r2SCAN+rVV10 run on BN (P6̄m2, #187), (0001) biaxial strain, ε = +3% finished: lowest optical-branch frequency at the BZ center (negative for an imaginary mode) = 56.72 cm⁻¹
PBE+D3(BJ) run on InGa3Te4 (P3m1) finished: lowest optical-branch frequency at the BZ center (negative for an imaginary mode) = 18.27 cm⁻¹
MACE-MPA-0+D3(BJ) (machine-learned potential) run on cubic Ag₂O, (001) biaxial strain, ε = -0.8% finished: lowest optical-branch frequency at the BZ center (negative for an imaginary mode) = 25.78 cm⁻¹
PBEsol+D3(BJ) run on GaAlNP (R3m, #160), P = 5 GPa finished: lowest optical-branch frequency at the BZ center (negative for an imaginary mode) = 104.0 cm⁻¹
Stillinger-Weber (force field) run on Mo₂Te₃S, nanosheet, +4.8% in-plane biaxial strain finished: lowest optical-branch frequency at the BZ center (negative for an imaginary mode) = 90.84 cm⁻¹
rigid-ion Morse (force field) run on TiSn₃O₈ (Immm, #71), under uniaxial strain of -1.5% in the [100] direction finished: lowest optical-branch frequency at the BZ center (negative for an imaginary mode) = 133.3 cm⁻¹
MACE-MPA-0 (machine-learned potential) run on Pt₃NiGeSi₃ (Pm, #6) finished: lowest optical-branch frequency at the BZ center (negative for an imaginary mode) = 45.02 cm⁻¹
PBE+D3(BJ) run on ZrTe2 (P-3m1), +3% biaxial strain in the (0001) plane, other dimensions held finished: lowest optical-branch frequency at the BZ center (negative for an imaginary mode) = 99.41 cm⁻¹
SevenNet-l3i5 (machine-learned potential) run on Ag2GaAlO4 (P-3m1) finished: lowest optical-branch frequency at the BZ center (negative for an imaginary mode) = 41.18 cm⁻¹
DFT (PBE) run on Cu3Au-type PtNi₃ finished: lowest optical-branch frequency at the BZ center (negative for an imaginary mode) = 149.9 cm⁻¹
MACE-MPA-0 (machine-learned potential) run on Co2PdSi6 (P-3m1) finished: lowest optical-branch frequency at the BZ center (negative for an imaginary mode) = 66.76 cm⁻¹
PET-OMat-S (machine-learned potential) run on Cs₂KLiCl₄ (P4mm, #99) finished: lowest optical-branch frequency at the BZ center (negative for an imaginary mode) = 22.84 cm⁻¹